Simulation summary

orthorhombic Y2Mo3O12 (No. 60) by r2SCAN+U -> bulk modulus B 32 GPa
Co3SnSi2 (P1) by r²SCAN -> bulk modulus B 144 GPa
YCuPb (P63mc) by r²SCAN -> bulk modulus B 77 GPa
Na3Co(CO3)(PO4) (No. 11) by r2SCAN+U -> bulk modulus B 71 GPa
K3AuTe (Pnma) by r²SCAN -> bulk modulus B 14 GPa
LuIr2Si (No. 141) by r²SCAN -> bulk modulus B 194 GPa
SrMg2F6 (No. 162) by r²SCAN -> bulk modulus B 74 GPa
NaSbSe2 (No. 166) by r2SCAN+rVV10 -> bulk modulus B 42 GPa
Zr6PtPb2 (No. 189) by r2SCAN+rVV10 -> bulk modulus B 119 GPa
BaPd2Cd3 (No. 191) by r2SCAN+rVV10 -> bulk modulus B 72 GPa
AlS (No. 160) by r2SCAN+D4 -> bulk modulus B 33 GPa
Na5Au4Zn4 (No. 87) by r²SCAN -> bulk modulus B 36 GPa